Calculated properties

In-Ga-Zn oxide (amorphous, 5:1:6 metal atomic ratio), Zn atom (bonded to 5 O; 3.57 Å from the defect) at interstitial H (charge -1; as H on metal; nearest metals Zn at 1.6 Å, Zn at 1.7 Å, In at 3.1 Å, In at 3.4 Å and Zn at 3.4 Å) by r2SCAN meta-GGA (remark: not checked against measurements; a learned potential made the glass; usually not the lowest form at this charge; includes a lasting rearrangement of the glass; without the cell's charged background, about 0.2 eV higher per unit of positive charge; with the core hole its sign may differ) → initial-state Zn 1s binding-energy shift (relative to its element's mean in the defect-free film) -0.35 eV, initial-state Zn 1s binding-energy shift (relative to the same atom without the defect) -0.17 eV
In-Ga-Zn oxide (amorphous, 1:3:6 metal atomic ratio), Zn atom (with a share of the trapped electrons; neighbours O at 1.95, 2.01 and 2.04 Å; nearest metal In at 2.60 Å; 4.8 Å from the defect) at interstitial H (charge -1; as a hydroxyl; nearest metals Ga at 2.5 Å, Zn at 2.7 Å, Ga at 2.8 Å, Zn at 2.9 Å and In at 2.9 Å) by r2SCAN meta-GGA (remark: not checked against measurements; a learned potential made the glass; metals trap two of the electrons, and in HSE06 such forms are almost never as stable as charge +1; includes a lasting rearrangement of the glass; without the cell's charged background, about 0.2 eV higher per unit of positive charge; with the core hole its sign may differ) → initial-state Zn 1s binding-energy shift (relative to its element's mean in the defect-free film) 0.72 eV, initial-state Zn 1s binding-energy shift (relative to the same atom without the defect) 0.69 eV
amorphous ternary oxide containing indium and zinc in a mole ratio of 1 to 5, Zn atom (bonded to 4 O; to 5 O without the defect; 2.35 Å from the defect) at an O vacancy with one H 2.6 Å away (charge +1; as H on metal; the missing O was bonded to 1 In and 3 Zn; the metals nearest to the vacant site are Zn at 2.4 Å, Zn at 2.6 Å, Zn at 2.7 Å, In at 2.9 Å and Zn at 3.1 Å) by r2SCAN meta-GGA (remark: not checked against measurements; a learned potential made the glass; includes a lasting rearrangement of the glass; without the cell's charged background, about 0.2 eV higher per unit of positive charge; with the core hole its sign may differ) → initial-state Zn 1s binding-energy shift (relative to its element's mean in the defect-free film) 0.32 eV, initial-state Zn 1s binding-energy shift (relative to the same atom without the defect) 0.37 eV
amorphous ternary oxide containing gallium and zinc in a mole ratio of 1 to 5, Zn atom (bonded to 5 O; 3.53 Å from the defect) at an O vacancy (charge 0; the missing O was bonded to 4 Zn; nearest metals Zn at 1.5 Å, Zn at 1.8 Å, Zn at 1.9 Å, Zn at 2.5 Å and Zn at 3.3 Å) by r2SCAN meta-GGA (remark: not checked against measurements; a learned potential made the glass; with the core hole its sign may differ) → initial-state Zn 1s binding-energy shift (relative to its element's mean in the defect-free film) 0.12 eV, initial-state Zn 1s binding-energy shift (relative to the same atom without the defect) 0.02 eV
amorphous ternary oxide containing indium and zinc in a mole ratio of 2 to 1, Zn atom (bonded to 4 O; 3.92 Å from the defect) at an O vacancy (charge +2; the missing O was bonded to 4 In and 1 Zn; nearest metals In at 2.3 Å, In at 2.3 Å, Zn at 2.4 Å, In at 2.4 Å and In at 2.5 Å) by r2SCAN meta-GGA (remark: not checked against measurements; a learned potential made the glass; without the cell's charged background, about 0.2 eV higher per unit of positive charge; with the core hole its sign may differ) → initial-state Zn 1s binding-energy shift (relative to its element's mean in the defect-free film) -0.15 eV, initial-state Zn 1s binding-energy shift (relative to the same atom without the defect) -0.17 eV
In-Ga-Zn oxide (amorphous, 3:2:1 metal atomic ratio), Zn atom (neighbours O at 1.93, 1.98, 1.99 and 2.02 Å; nearest metal In at 2.93 Å), pristine structure from quench run 7 by r2SCAN meta-GGA (remark: not checked against measurements; a learned potential made the glass) → initial-state Zn 1s binding-energy shift (relative to its element's mean in the defect-free film) 0.25 eV
amorphous In-Ga-Zn oxide (In:Ga:Zn = 1:1:4), Zn atom (bonded to 4 O; 3.78 Å from the defect) at an O vacancy holding one H (charge +1; as H on metal; the missing O was bonded to 1 In and 3 Zn; nearest metals Zn at 1.8 Å, Zn at 1.8 Å, Zn at 2.0 Å, In at 2.4 Å and Ga at 3.6 Å) by r2SCAN meta-GGA (remark: not checked against measurements; a learned potential made the glass; without the cell's charged background, about 0.2 eV higher per unit of positive charge; with the core hole its sign may differ) → initial-state Zn 1s binding-energy shift (relative to its element's mean in the defect-free film) 0.36 eV, initial-state Zn 1s binding-energy shift (relative to the same atom without the defect) 0.03 eV
amorphous ternary oxide containing indium and zinc in a mole ratio of 1 to 3, Zn atom (bonded to 4 O; 3.74 Å from the defect) at an O vacancy holding two H (charge 0; as two H on metals; the missing O was bonded to 3 In and 1 Zn; nearest metals In at 1.7 Å, Zn at 2.3 Å, In at 2.4 Å, In at 2.7 Å and In at 3.6 Å) by r2SCAN meta-GGA (remark: not checked against measurements; a learned potential made the glass; with the core hole its sign may differ) → initial-state Zn 1s binding-energy shift (relative to its element's mean in the defect-free film) -0.23 eV, initial-state Zn 1s binding-energy shift (relative to the same atom without the defect) -0.12 eV
amorphous ternary oxide containing gallium and zinc in a mole ratio of 1 to 1, Zn atom (with a share of the trapped electrons; neighbours O at 2.02, 2.06 and 2.09 Å; nearest metal Ga at 2.52 Å; 1.53 Å from the defect) at an O vacancy (charge 0; the missing O was bonded to 2 Ga and 1 Zn; nearest metals Zn at 1.5 Å, Ga at 1.6 Å, Ga at 2.5 Å, Zn at 3.0 Å and Ga at 3.3 Å) by r2SCAN meta-GGA (remark: not checked against measurements; a learned potential made the glass; with the core hole its sign may differ) → initial-state Zn 1s binding-energy shift (relative to its element's mean in the defect-free film) 0.79 eV, initial-state Zn 1s binding-energy shift (relative to the same atom without the defect) 0.42 eV
amorphous ternary oxide containing gallium and zinc in a mole ratio of 2 to 1, Zn atom (bonded to 4 O; 2.31 Å from the defect) at interstitial H (charge -1; as a hydroxyl; nearest metals Zn at 2.3 Å, Ga at 2.4 Å, Zn at 2.9 Å, Ga at 2.9 Å and Ga at 3.1 Å) by r2SCAN meta-GGA (remark: not checked against measurements; a learned potential made the glass; metals trap two of the electrons; includes a lasting rearrangement of the glass; without the cell's charged background, about 0.2 eV higher per unit of positive charge; with the core hole its sign may differ) → initial-state Zn 1s binding-energy shift (relative to its element's mean in the defect-free film) -0.41 eV, initial-state Zn 1s binding-energy shift (relative to the same atom without the defect) -0.44 eV
amorphous InGaZnO4, Zn atom (bonded to 4 O; 2.53 Å from the defect) at interstitial H (charge +1; as a hydroxyl; nearest metals Ga at 2.3 Å, In at 2.5 Å, Zn at 2.5 Å, In at 2.8 Å and In at 3.4 Å) by r2SCAN meta-GGA (remark: not checked against measurements; a learned potential made the glass; includes a lasting rearrangement of the glass; without the cell's charged background, about 0.2 eV higher per unit of positive charge; with the core hole its sign may differ) → initial-state Zn 1s binding-energy shift (relative to its element's mean in the defect-free film) -0.14 eV, initial-state Zn 1s binding-energy shift (relative to the same atom without the defect) -0.04 eV
amorphous ternary oxide containing indium and zinc in a mole ratio of 1 to 2, Zn atom (bonded to 4 O; 3.30 Å from the defect) at an O vacancy holding two H (charge +2; as one H on metal and a hydroxyl; the missing O was bonded to 1 In and 3 Zn; nearest metals Zn at 1.7 Å, In at 1.9 Å, Zn at 2.2 Å, Zn at 2.7 Å and In at 3.3 Å) by r2SCAN meta-GGA (remark: not checked against measurements; a learned potential made the glass; without the cell's charged background, about 0.2 eV higher per unit of positive charge; with the core hole its sign may differ) → initial-state Zn 1s binding-energy shift (relative to its element's mean in the defect-free film) -0.10 eV, initial-state Zn 1s binding-energy shift (relative to the same atom without the defect) 0.23 eV